Calculated properties

| Formula | Symmetry | Case | Method | Result |
|---|---|---|---|---|
| zirconium dialuminide | P6/mmm, hexagonal | -4.5% strain along the [1-100] axis, no transverse cell relaxation | DFT-r2SCAN | lowest optical phonon at the zone centre (negative if imaginary) 151.8 cm⁻¹ |
| GaTiSi | Cmcm, orthorhombic | under 9 GPa pressure | PET-OMat-S (machine-learned potential) | lowest optical phonon at the zone centre (negative if imaginary) 113.5 cm⁻¹ |
| HfTiPd2W2 | Imm2 | - | PET-OMat-S (machine-learned potential) | lowest optical phonon at the zone centre (negative if imaginary) -33.65 cm⁻¹ |
| InKO2 | P6_3/mmc, hexagonal | under biaxial strain of +1% in the (11-20) plane | DFT-PBEsol | lowest optical phonon at the zone centre (negative if imaginary) 50.02 cm⁻¹; mean electronic relative permittivity 3.972; long-wavelength refractive index (mean over directions) 1.993 |
| Al3AsSb2 | Imm2, orthorhombic | under 4.5 GPa pressure | DFT-r2SCAN | lowest optical phonon at the zone centre (negative if imaginary) 64.90 cm⁻¹; mean lattice thermal conductivity at 300 K 41.71 W/(m K); mean lattice thermal conductivity at 300 K with a single isotope of each element 42.60 W/(m K) |
| BiMgLi | R-3m, rhombohedral | - | DFT-r2SCAN | lowest optical phonon at the zone centre (negative if imaginary) 44.33 cm⁻¹ |
| CaScAg2Pb2 | P-3m1 | on the lattice of CaScCu2Pb2 | DFT-r2SCAN | lowest optical phonon at the zone centre (negative if imaginary) 62.38 cm⁻¹ |
| Mn2SrSb2 | I4/mmm, tetragonal | under 0.5 GPa pressure | DFT-PBEsol | lowest optical phonon at the zone centre (negative if imaginary) 63.69 cm⁻¹ |